First-principles data

We ran PBE0-D3(BJ)//ωB97X-D3(BJ) on the gas-phase ion-pair formation e⁻ + OsO2 → OsO⁺ + O⁻ + e⁻ (remark: not checked against measurements; a ground state's spin is unsure) and found that its thermochemical threshold energy at 0 K is 13.75 eV.
When the gas-phase dissociative ionization e⁻ + SiCl3(O2CH) → SiCl3 + O2CH⁺ (rearranged) + 2 e⁻ is calculated with r2SCAN-D4//ωB97X-D3(BJ) (remark: not checked against measurements), the thermochemical threshold energy at 0 K is 12.36 eV.
When the gas-phase dissociative electron attachment e⁻ + ZrCl4(NHMe2) → ZrCl3(NHMe2) + Cl⁻ is calculated with PBE0-D3(BJ)//ωB97X-D3(BJ) (remark: not checked against measurements), the thermochemical threshold energy at 0 K is 1.14 eV.
We ran B2GP-PLYP-D3(BJ)//ωB97X-D3(BJ) on the gas-phase ion-pair formation e⁻ + AlMe(NHtBu) → Al(NHtBu)⁺ + CH3⁻ + e⁻ (remark: not checked against measurements) and found that its thermochemical threshold energy at 0 K is 9.45 eV.
We ran r2SCAN-D4//ωB97X-D3(BJ) on the gas-phase electron-impact dissociative ionization SnH2(CO) + e⁻ → H⁺ + SnH(CO) + 2e⁻ (remark: not checked against measurements) and found that its thermochemical threshold energy at 0 K is 15.96 eV.
We ran ωB97M-V//ωB97X-D3(BJ) on the gas-phase dissociative electron attachment e⁻ + SeO2Br → SeOBr⁻ + O (remark: not checked against measurements; a ground state's spin is unsure) and found that its thermochemical threshold energy at 0 K is 0.08 eV.
When the capture of a free electron by vapor-phase Pt(OH)2 with dissociation to Pt(OH)⁻ + OH is calculated with PBE0-D3(BJ)//ωB97X-D3(BJ) (remark: not checked against measurements; a ground state's spin is unsure), the thermochemical threshold energy at 0 K is 1.77 eV.
We ran B2GP-PLYP-D3(BJ)//ωB97X-D3(BJ) on the gas-phase dissociative ionization e⁻ + Si(OH)2(OEt)2 → Si(OH)(OEt)2⁺ + OH + 2 e⁻ (remark: not checked against measurements) and found that its thermochemical threshold energy at 0 K is 11.81 eV.
We ran B2GP-PLYP-D3(BJ)//ωB97X-D3(BJ) on the gas-phase dissociative electron attachment e⁻ + ZrCl3(OPh) → ZrCl3⁻ + OPh (remark: not checked against measurements; a ground state's spin is unsure; spin-contaminated) and found that its thermochemical threshold energy at 0 K is 3.23 eV.
When the gas-phase ion-pair formation e⁻ + SiMe(NEt2) → SiMe⁻ + NEt2⁺ (rearranged) + e⁻ is calculated with ωB97M-V//ωB97X-D3(BJ) (remark: not checked against measurements), the thermochemical threshold energy at 0 K is 8.40 eV.
We ran r2SCAN-D4//ωB97X-D3(BJ) on the gas-phase electron-impact dissociative ionization GeH3(NiPr2) + e⁻ → H⁺ + GeH2(NiPr2) + 2e⁻ (remark: not checked against measurements) and found that its thermochemical threshold energy at 0 K is 16.75 eV.
When the gas-phase electron-impact dissociative ionization SiFI2 + e⁻ → F⁺ + SiI2 + 2e⁻ is calculated with ωB97M-V//ωB97X-D3(BJ) (remark: not checked against measurements), the thermochemical threshold energy at 0 K is 22.03 eV.
We ran ωB97M-V//ωB97X-D3(BJ) on the gas-phase dissociative electron attachment e⁻ + RhH2Cl → RhHCl + H⁻ (remark: not checked against measurements; a species has a lower, rearranged form) and found that its thermochemical threshold energy at 0 K is 1.88 eV.
We ran PBE0-D3(BJ)//ωB97X-D3(BJ) on electron-impact production of H⁺ from gaseous NiH with neutral Ni and 2 free electrons in the final state (remark: not checked against measurements; the double hybrid and the other functionals disagree) and found that its thermochemical threshold energy at 0 K is 16.32 eV.
When the gas-phase dissociative ionization e⁻ + Ga(EtCp)Me → Ga(EtCp)⁺ + CH3 + 2 e⁻ is calculated with B2GP-PLYP-D3(BJ)//ωB97X-D3(BJ) (remark: not checked against measurements), the thermochemical threshold energy at 0 K is 8.09 eV.
We ran PBE0-D3(BJ)//ωB97X-D3(BJ) on the gas-phase dissociative electron attachment e⁻ + Ta(NtBu)(OH)3 → Ta(OH)3 + NtBu⁻ (remark: not checked against measurements) and found that its thermochemical threshold energy at 0 K is 5.68 eV.